When a substitutional Nb impurity at the Sn site in Ca₂SnO₄ (Pbam, no. 55) (1 in 4) is calculated with SevenNet-0+D3(BJ) (machine-learned potential), the substitution energy E_sub is -1.85 eV.
When the (101̄0) facet of IrPt₂ (P3̄m1, no. 164) (21.5 Å film) is calculated with MS0, the D(E) averaged from about 0.2 eV below to about 0.2 eV above E_F is 1.417 states/eV per atom.
We ran PBEsol+U on Co2TiSnO6 (R3) and found that its net magnetic moment μ is 0.60 μ_B/atom.
We ran r2SCAN on a neutral Al-on-Ga antisite (site 4 of 4) in Ga2Al2AsSb3 (Cm) (48-atom cell, from the pure elements) and found that its formation energy is -0.07 eV.
When a substitutional As impurity at the Se site (next to 1 Y) in Ba₂YInSe₅ (P2₁, no. 4) (1 in 20) is calculated with HSE06, the substitution energy E_sub is 2.80 eV.
When the (110) facet of Hf₅Rh₄Cu (P4/mmm, no. 123) (9.2 Å film) is calculated with optB88-vdW, the D(E) averaged from about 0.2 eV below to about 0.2 eV above E_F is 0.699 states/eV per atom.
We ran r2SCAN on neutral Zr on the Cu site in HfZrCu₂Sn₄ (P4mm, no. 99) (32-atom cell) and found that its average outward movement of the atoms coordinating the defect site is 0.053 Å and its maximum change in position of a host atom is 0.210 Å.
We ran PBEsol on Si substituting for As (site 2 of 4) in Ga8N3As4Sb (P3m1) (8.33% Si) and found that its D(E) averaged from about 0.4 eV below to about 0.4 eV above E_F is 0.138 states/eV per atom.
When CaC₆ (P6₃/mmc, no. 194) is calculated with r2SCAN+SOC, the D(E) averaged from about 0.4 eV below to about 0.4 eV above E_F is 0.186 states/eV per atom.
When neutral N on the C site in Ti₃NbC₂N₂ (Cmmm, no. 65) (32-atom cell, from the pure elements) is calculated with r2SCAN+SOC (remark: doubtful: it includes the strain energy of another functional's geometry), the formation energy is -1.45 eV.
When Sc₂Pt₂In (P4/mbm, no. 127) is calculated with HSE06, the D(E) averaged from about 0.4 eV below to about 0.4 eV above E_F is 0.483 states/eV per atom.
We ran PET-OMat-S (machine-learned potential) on a substitutional Co impurity at the Cu site in CsCu₄S₃ (P4/mmm, no. 123) (1 in 16) and found that its substitution energy E_sub is 0.26 eV.
When the (001) facet of NbAu₂ (I4/mmm, no. 139) (6.0 Å film) is calculated with HISS (remark: doubtful), the D(E) averaged from about 0.2 eV below to about 0.2 eV above E_F is 1.000 states/eV per atom.
We ran AM05 on a substitutional Li impurity at the Cu site in Ni₂CuZn₅ (I4/mmm, no. 139) (1 in 4) and found that its D(E) averaged from about 0.4 eV below to about 0.4 eV above E_F is 0.403 states/eV per atom.
When Au₂CuSn (R3m, no. 160) is calculated with TM, the D(E) averaged from about 0.4 eV below to about 0.4 eV above E_F is 0.349 states/eV per atom.
We ran optPBE-vdW on the (010) surface of Ba2GeNAs (P21/m) (6.3 Å film) and found that its ionization energy is 3.06 eV.